DFT results

Formula & Symmetry & System & Functional & Remark & Result \\
\hline
an intermediate of the gas-phase ligand exchange In(CH3)3 + Al(CH3)2Cl → In(CH3)2Cl + Al(CH3)3 & - & singlet, with both the old and the new bonds & ωB97X-D3(BJ) & - & relative entropy at 298 K and 1 bar (vs. separated reactants) -194.6 J/(mol K); Hirshfeld charge of the first reactant fragment 0.16 e \\
the aqueous conversion of [Si(C2O4)2(H2O)2] (octahedral, singlet, ligand bound by 4 carboxyl O) to [Si(C2HO4)(C2O4)(OH)(H2O)2] (octahedral, singlet, ligand bound by 3 carboxyl O, protonated at carboxyl O) & - & balanced by liquid water; ligand, in any protonation state: oxalate & ωB97M-V/SMD//B3LYP-D4 with 12 explicit outer waters and a learned potential's vibrations & not checked against measurements; unsure by about 10 kJ/mol & Gibbs energy change under standard-state conditions at 25 °C 27.0 kJ mol⁻¹ \\
N at the coincidence interface of Rh(111) with N-terminated TiN(111) & - & one solute atom per 1.00 nm², matched at 16:13 surface cells, rotated by 13.9°, TiN strained by -0.4% and -0.4% & GGA-PBEsol & not checked against measurements; an idealized interface, with no sites tried inside the TiN & E_seg at the most stable segregation site, relative to an interstitial site in bulk Rh (negative if bound) -0.25 eV \\
Si3Ge (P-4m2) with P on 2.08% of the Ge sites (2.5×10²⁰ cm⁻³) & - & ordered alloy, periodic array of neutral dopants, at the undoped r2SCAN lattice, no spin-orbit coupling & LAK on r2SCAN geometries & not checked against measurements & calculated forbidden energy gap of the dopant-free host 0.929 eV \\
polar Pca2₁ phase of ZrO2 with 12.5 cat.% Lu and compensating vacancies on 3.12% of O sites & - & fully relaxed, one Zr28Lu4O62 SQS, uniform switching through the tetragonal P4_2/nmc structure & r²SCAN & not checked against measurements & polarization reversal barrier 10.9 meV per formula unit; total energy change on polarization reversal with the dopant configuration frozen 1.8 meV per formula unit; Ps = ΔP/2 along the c axis 36.2 μC/cm2 \\
Mo(110) with half a monolayer of O adsorbed at three-fold hollows in a (2×1) pattern & - & F atom (bonded to C; one of 3 alike) of intact adsorbed hexafluorobutadiene, θ = 0.89 nm⁻² & r2SCAN ΔSCF on r2SCAN+rVV10 geometries & its lab check passed, but had no case like this; a bond of the surface opens & F 1s binding energy (referenced to the Fermi level, calibrated to one measured line) 685.97 eV \\
diamond cubic silicon & - & substitutional Ag, charge -2, spin 1/2, about C1 symmetry, nucleus: Ag with 4 Si at 2.40 to 2.44 Å, part of the defect, 2.44 Å from the atom with the most spin & HSE & - & atomic spin population (Voronoi partitioning) 0.167 electrons; Ns↑ − Ns↓ in the atom's PAW sphere -0.001 electrons; p-orbital spin population in the atom's PAW sphere 0.026 electrons; d-projected spin magnetization within the atom's PAW sphere 0.044 electrons \\
GaN(0001), with OH on three in four of the top Ga atoms and H2O on the rest & - & surface O atom (bonded to H and Ga; accepting an H bond from O; 0.1 Å below the adsorbate-free surface's top heavy atom) beside the adsorbed product of the step O-H* + HfCl4 → O-HfCl3* + HCl, coverage 0.95 per nm² & PBEsol ΔSCF on r2SCAN+rVV10 geometries & its lab check passed, but had no case like this; the slab has an unscreened polarization field; the surface is metastable, as it has a lower form; the slab's own field lowers the top's lines by roughly 0.2 eV against the substrate's; the product may have lower forms & oxygen 1s ionisation energy referred to the adsorbate-free surface's vacuum level after calibration against a single measured line 536.07 eV \\
Cl-loss channel forming CoO⁻ in DEA to gaseous CoOCl & - & - & B2GP-PLYP-D3(BJ)//ωB97X-D3(BJ) & not checked against measurements; a ground state's spin is unsure & thermochemical onset at 0 K 2.76 eV \\
La,Ge-codoped polar orthorhombic (Pca2_1) ZrO2 with La on 12.5% and Ge on 6.25% of the cation sites and compensating vacancies on 3.12% of the O sites & - & cell and ions relaxed to zero stress, single Zr26La4Ge2O62 SQS cell, single-domain state, 1 along the long axis, 3 along P measured from the fluorite phase & HSE & not checked against measurements; the polar phase is strongly distorted; a more distorted form of the stress-free polar phase is lower & piezoelectric tensor element e33 -0.66 C/m²; piezoelectric tensor element e31 -1.34 C/m²; piezoelectric tensor element e32 -0.81 C/m²; piezoelectric tensor element e15 -0.04 C/m²; piezoelectric tensor element e24 0.80 C/m² \\
free-standing ZrO2 slab (parent phase: polar orthorhombic Pca21, orientation: (001), cation layers: 6) & - & [001] polar axis, 1×2 in-plane cell, 1 OH⁻ per 53 Å² cell bound to the positive side, each balanced by one H⁺ bound to the negative side & HSE06 on r2SCAN+rVV10 geometries & this method missed its lab check; sensitive to the arrangement of H; the k-mesh can miss a band edge & ionisation potential from the bulk valence band maximum at the positively polarised face 9.05 eV; ionisation potential from the bulk valence band maximum at the negatively polarised face 7.75 eV \\
gaseous Ni(CO)3(NMe3) & - & name: tricarbonyl(trimethylamine)nickel & ωB97X-D3(BJ) & - & zero-point energy correction 4.019 eV \\
Si40O40N18C10H14 model of amorphous SiOCN with 11 at.% hydrogen & - & reaction Si-N + NH3 → Si-NH2 + H-N of one molecule with one Si-N bond, one typical site, d(Si–N) = 1.77 Å, ∠Si–N–Si = 107° and 122° to this bond, attacked Si coordination 1 O + 2 N + 1 C, leaving N coordination 3 Si & PBE0-D3(BJ) on r2SCAN+rVV10 geometries & barely checked against measurements; the glass is a bond-switching model; other bonds change too; probably about 0.2 eV too low, to judge by coupled cluster on molecules; includes the molecule's move from another atom, where it may react more easily; leaves out any barrier to the bond's final parting & ΔE‡ relative to the molecule's lowest minimum beside the bond 1.97 eV \\
the gas-phase dissociation TaF4(OH) → TaF3(OH) + F & - & - & ωB97M-V//ωB97X-D3(BJ) & not checked against measurements & bond dissociation energy (BDE) at 0 K 6.00 eV \\
Pt & Fm-3m & free-standing 1.81 nm thick (111) film, 8 atomic layers, 300 K, current along [10-1] & PBEsol + non-self-consistent spin-orbit coupling & not checked against measurements & Sharvin conductance per unit width 35.8 G₀/nm; conductance per unit cross-section in the ballistic limit 1.53 ×10¹⁵ S/m²; specific ballistic conductance (G/A) divided by its bulk value 0.870; conductivity relative to bulk at the same constant relaxation time 0.734 \\
an O vacancy with added H near the interface of La-doped HfO2/SiO2 on Si(001) & - & 0.2 Å into the amorphous HfO2 from interface 2, the first interface of SiO2 with HfO2 & HSE & one site in one model; the passivant doesn't stay bonded at the defect; includes a wider rearrangement of the stack; its depth differs with its charge; this method missed its lab check & Fermi energy relative to the Si VBM at which charge states +3 and +1 are equally stable 0.61 eV \\